DFT results

When the WMo2Al8(100) surface (C2/m) (9.0 Å thin film) is calculated with r2SCAN meta-GGA, the nearest-neighbor distance averaged over all atoms is 2.619 Å, the slab thickness between the outermost nuclei is 8.444 Å and the separation of the closest pair of atoms is 2.560 Å.
When the Zr2TiSi2(100) surface (P4/mbm) (13.6 Å thin film) is calculated with r2SCAN meta-GGA, the nearest-neighbor distance averaged over all atoms is 2.588 Å, the slab thickness between the outermost nuclei is 12.45 Å and the separation of the closest pair of atoms is 2.403 Å.
We ran r2SCAN meta-GGA on the Mg2RuSn(0001) surface (P6_3/mmc) (8.6 Å thin film) and found that its nearest-neighbor distance averaged over all atoms is 2.728 Å, its slab thickness between the outermost nuclei is 7.021 Å and its separation of the closest pair of atoms is 2.624 Å.
We ran r2SCAN meta-GGA on the (010) surface of Mg2GaGe (P21/m) (4.0 Å film) and found that its nearest-neighbor distance averaged over all atoms is 2.671 Å, its slab thickness between the outermost nuclei is 3.092 Å and its separation of the closest pair of atoms is 2.619 Å.
We ran r2SCAN meta-GGA on the (100) surface of Y4CSn2 (I4/mmm) (4.7 Å film) and found that its nearest-neighbor distance averaged over all atoms is 2.600 Å, its slab thickness between the outermost nuclei is 3.153 Å and its separation of the closest pair of atoms is 2.324 Å.
We ran r2SCAN meta-GGA on the Ta4CoAl(101) surface (P4/mcc) (7.8 Å thin film) and found that its nearest-neighbor distance averaged over all atoms is 2.515 Å, its slab thickness between the outermost nuclei is 6.433 Å and its separation of the closest pair of atoms is 2.355 Å.
We ran r2SCAN meta-GGA on the Zr2NbBi(110) surface (P4/mmm) (15.5 Å thin film) and found that its nearest-neighbor distance averaged over all atoms is 2.972 Å, its slab thickness between the outermost nuclei is 13.98 Å and its separation of the closest pair of atoms is 2.841 Å.
When the Zr4Zn3Al(110) surface (P4/mmm) (4.3 Å thin film) is calculated with r2SCAN meta-GGA, the nearest-neighbor distance averaged over all atoms is 2.783 Å, the slab thickness between the outermost nuclei is 2.642 Å and the separation of the closest pair of atoms is 2.647 Å.
When a two-dimensional (2D) nanosheet of LuSbI6 (C2) (3 monolayers) is calculated with HSE06+D3, the nearest-neighbor distance averaged over all atoms is 2.988 Å, the vertical distance between the top and bottom atoms is 17.86 Å and the average interlayer spacing is 7.191 Å.
When the (0001) surface of Sc4Co2Cu (R-3m) (7.0 Å film) is calculated with r2SCAN meta-GGA, the nearest-neighbor distance averaged over all atoms is 2.678 Å, the slab thickness between the outermost nuclei is 5.470 Å and the separation of the closest pair of atoms is 2.636 Å.
When the FeCo2Pt5Ni2(110) surface (P4/mmm) (3.8 Å thin film) is calculated with DFT (PBEsol), the nearest-neighbor distance averaged over all atoms is 2.489 Å, the slab thickness between the outermost nuclei is 1.871 Å and the separation of the closest pair of atoms is 2.384 Å.
We ran r2SCAN meta-GGA on the Sc3NiAl3Si2(10-10) surface (P-62m) (11.3 Å thin film) and found that its nearest-neighbor distance averaged over all atoms is 2.577 Å, its slab thickness between the outermost nuclei is 10.13 Å and its separation of the closest pair of atoms is 2.481 Å.
We ran r2SCAN meta-GGA on the TiRhGe(11-20) surface (P6_3/mmc) (8.6 Å thin film) and found that its nearest-neighbor distance averaged over all atoms is 2.535 Å, its slab thickness between the outermost nuclei is 6.847 Å and its separation of the closest pair of atoms is 2.441 Å.
When the Mg5CdS6(010) surface (C2/m) (11.1 Å thin film) is calculated with HSE06 hybrid DFT, the nearest-neighbor distance averaged over all atoms is 2.496 Å, the slab thickness between the outermost nuclei is 9.509 Å and the separation of the closest pair of atoms is 2.438 Å.
We ran DFT (PBEsol) on the Pt3Ni5(110) surface (P4/mmm) (9.4 Å thin film) and found that its nearest-neighbor distance averaged over all atoms is 2.464 Å, its slab thickness between the outermost nuclei is 7.550 Å and its separation of the closest pair of atoms is 2.351 Å.
We ran DFT (PBEsol) on a (100) film of YMn2GeSi (about 8 Å thick, with Fe for the outermost Mn) and found that its nearest-neighbor distance averaged over all atoms is 2.420 Å, its vertical distance between the top and bottom atoms is 6.080 Å and its separation between a replacement atom and the closest atom in the rest of the thin film is 2.244 Å.
When a two-dimensional (2D) nanosheet of PtTa2S6 (C2/m) (2 monolayers) is calculated with r²SCAN+D3(BJ), the nearest-neighbor distance averaged over all atoms is 2.398 Å, the vertical distance between the top and bottom atoms is 9.492 Å and the average interlayer spacing is 5.878 Å.
When a two-dimensional (2D) nanosheet of Hf2ZrTiSe8 (P2) (2 monolayers) is calculated with HSE06+D3, the nearest-neighbor distance averaged over all atoms is 2.606 Å, the vertical distance between the top and bottom atoms is 9.489 Å and the average interlayer spacing is 6.327 Å.
We ran r2SCAN meta-GGA on the (110) surface of CoPtCuAl5 (P4mm) (6.0 Å film) and found that its nearest-neighbor distance averaged over all atoms is 2.542 Å, its slab thickness between the outermost nuclei is 4.437 Å and its separation of the closest pair of atoms is 2.408 Å.
We ran r2SCAN meta-GGA on the Sn2Si5C(010) surface (Cm) (5.8 Å thin film) and found that its nearest-neighbor distance averaged over all atoms is 2.177 Å, its slab thickness between the outermost nuclei is 5.140 Å and its separation of the closest pair of atoms is 1.771 Å.
When the RhSn4(110) surface (I4_1/acd) (4.4 Å thin film) is calculated with r2SCAN meta-GGA, the nearest-neighbor distance averaged over all atoms is 2.639 Å, the slab thickness between the outermost nuclei is 3.720 Å and the separation of the closest pair of atoms is 2.603 Å.
When the Ti8Zn(100) surface (I4/mmm) (8.6 Å thin film) is calculated with r2SCAN meta-GGA, the nearest-neighbor distance averaged over all atoms is 2.750 Å, the slab thickness between the outermost nuclei is 7.110 Å and the separation of the closest pair of atoms is 2.672 Å.
When the Zr2Ta3Ge4(010) surface (P2_1/c) (13.9 Å thin film) is calculated with r2SCAN meta-GGA, the nearest-neighbor distance averaged over all atoms is 2.634 Å, the slab thickness between the outermost nuclei is 12.61 Å and the separation of the closest pair of atoms is 2.520 Å.
We ran DFT (PBEsol) on a (110) slab of Sc2CuS (ca. 10 Å thick, in the ordered crystal's own setting, outermost Sc sites occupied by Y) and found that its nearest-neighbor distance averaged over all atoms is 2.505 Å, its vertical distance between the top and bottom atoms is 10.10 Å and its separation between a replacement atom and the closest atom in the rest of the thin film is 2.614 Å.